We ran PW91 on the (110) TiNbGa2 surface [Pmmm, No. 47] (film 9.1 angstroms in thickness) and found that its workfunction is 4.7 eV. When the (10-10) delafossite CuRhO2 surface (film 5.4 angstroms in thickness) is calculated with DFT (PBE), the workfunction is 5.0 eV. We ran optB88-vdW on a freestanding sheet of MoReS4 [Cm, No. 8] (1-layer-thick film) and found that its workfunction is 4.8 eV. We ran DFT (PBEsol) on the (001) surface of Au [Fm-3m] (10.3 Å film) and found that its workfunction is 5.2 eV. When it is measured, the work function is 5.47 eV (fcc, single crystal, (001) face).